{"formula": "Al2Pt3Ni", "sg": "Cmmm", "xc": "DFT (r2SCAN)", "quadrupole coupling size (Al) [MHz]": 1.94, "highest NQR line (Al) [MHz]": 0.582}
{"formula": "TlKRb2F6", "sg": "C2/m", "xc": "DFT (r2SCAN)", "quadrupole coupling size (K) [MHz]": 1.64, "highest NQR line (K) [MHz]": 0.844, "field gradient Vzz (Tl) [×10²¹ V/m²]": 1.46, "field gradient's asymmetry (Tl)": 0.98}
{"formula": "MgLa2O4", "sg": "I4/mmm", "xc": "DFT (r2SCAN)", "quadrupole coupling size (Mg) [MHz]": 17.0, "highest NQR line (Mg) [MHz]": 5.11}
{"formula": "SrHf(BO3)2", "sg": "R-3", "xc": "DFT (r2SCAN)", "quadrupole coupling size (Hf) [MHz]": 353, "highest NQR line (Hf) [MHz]": 75.7, "field gradient Vzz (B) [×10²¹ V/m²]": 2.74, "field gradient's asymmetry (B)": 0.00, "quadrupole coupling size (B) [MHz]": 2.69, "highest NQR line (B) [MHz]": 1.34}
{"formula": "BiCsGeTe3", "sg": "P2_1/m", "xc": "r²SCAN+rVV10", "quadrupole coupling size (Bi) [MHz]": 59.3, "highest NQR line (Bi) [MHz]": 9.28, "field gradient Vzz (Ge) [×10²¹ V/m²]": -7.42, "field gradient's asymmetry (Ge)": 0.26, "quadrupole coupling size (Ge) [MHz]": 35.2, "highest NQR line (Ge) [MHz]": 5.83}
{"formula": "YbNi2B2C", "sg": "I4/mmm", "xc": "DFT (r2SCAN)", "quadrupole coupling size (B) [MHz]": 1.31, "highest NQR line (B) [MHz]": 0.654, "field gradient Vzz (C) [×10²¹ V/m²]": -1.75, "field gradient's asymmetry (C)": 0.00}
{"formula": "ZnAu2Ag2Cu", "sg": "Pmc2_1", "xc": "DFT (r2SCAN)", "quadrupole coupling size (Zn) [MHz]": 4.63, "highest NQR line (Zn) [MHz]": 1.38}
{"formula": "C10H12As2Cl4O2S2", "sg": "P21/c", "xc": "r²SCAN+rVV10", "quadrupole coupling size (O) [MHz]": 10.5, "highest NQR line (O) [MHz]": 2.87, "field gradient Vzz (S) [×10²¹ V/m²]": -21.1, "field gradient's asymmetry (S)": 0.63, "quadrupole coupling size (S) [MHz]": 35.5, "highest NQR line (S) [MHz]": 18.9}